crystal & symmetry & system & theory & remark & electron band mass [m_e] & measured \\
\hline
SnGeSi2O8 & #6 & - & DFT-PBE & - & 0.33 & - \\
Sr2GeTe3 & P-3m1 & - & DFT-PBEsol & - & 0.20 & - \\
Pb2SnTiS6 & #38 & - & DFT-PBEsol & - & 1.11 & - \\
BaAlBO3F2 & #190 & +0.75% uniaxial strain along [0001] & DFT-r2SCAN & - & 0.46 & - \\
SiC3O8 & C2 & - & DFT-PBEsol & - & 1.79 & - \\
MoSeTe & #187 & - & optB88-vdW & - & 0.73 & - \\
8H-zinc sulfide & - & - & GLLB-SC & - & 0.21 & ZnS (phase not stated): electron mass = 0.28 m_e (300 K) \\
K2TaNbO6 & P-31c & - & PW91 & doubtful & 2.32 & - \\